tetragonal Li2PtH4 [#139] / GGA-PBE / relative permittivity ε_r (electronic contribution, averaged over directions) 4.656 / polarization-averaged long-wavelength refractive index 2.158
monoclinic ordered ZnS0.5Se0.5 [#8] / GGA-PBE / relative permittivity ε_r (electronic contribution, averaged over directions) 6.638 / polarization-averaged long-wavelength refractive index 2.576
ferroelectric LiNbO3 [R3c] / GGA-PBEsol / relative permittivity ε_r (electronic contribution, averaged over directions) 5.447 / polarization-averaged long-wavelength refractive index 2.334 / optical birefringence (extraordinary minus ordinary) -0.040 [lab value: electronic permittivity = 4.5 (single crystal, at 1060 nm, square of refractive index at 1.06 um), refractive index = 2.286 (trigonal, at 633 nm), size of the birefringence = 0.09 (single crystal, at 589 nm)]
YCl3 [C2/m] / PBE+D3(BJ) / relative permittivity ε_r (electronic contribution, averaged over directions) 2.934